Simulation summary

When adsorbed TaCl5 on the aluminum-terminated (110) surface of Al3Ta already bearing 5.0 C2H5 per square nanometer (1.4 nm² cell) is calculated with r2SCAN+rVV10//rev-vdW-DF2 (remark: the same calculation in rev-vdW-DF2 missed its lab check on clean surfaces), the binding energy to the surface (negative if bound) is -0.46 eV. We ran PBEsol on rescaled r2SCAN geometries on a free-standing 0.47 nm diameter [100] nanowire of HfSi2 (Cmcm) (4 atoms per repeat, as HfSi3) (remark: this method missed its lab check on elements' work functions) and found that its electron work function is 4.31 eV. When an In atom (bonded to 6 O; 2.89 Å from the defect) at interstitial H (charge -1; as a hydroxyl; nearest metals In at 2.6 Å, In at 2.7 Å, In at 2.7 Å, In at 2.9 Å and In at 2.9 Å) in amorphous In2O3 is calculated with r²SCAN (remark: such values missed their lab check, which had only other elements; a learned potential made the glass; metals trap two of the electrons, and in HSE06 such forms are almost never as stable as charge +1; includes a lasting rearrangement of the glass), the ¹¹⁵In NQCC (C_Q) is -251 MHz and the electric field gradient asymmetry parameter is 0.62. We ran r2SCAN with HSE06 band edges on a B-on-O substitution (BO) in B-tantalum(V) oxide (#15) (on the 8f site with 2 Ta neighbours at a mean 1.92 Å, in the growth that favours it most, with chemical potentials relative to the elements of -0.82 eV for B and -3.95 eV for O) (remark: not checked against measurements) and found that its E_form at the VBM (q = -2) is 12.71 eV and its E_form at the VBM (q = -3) is 17.37 eV.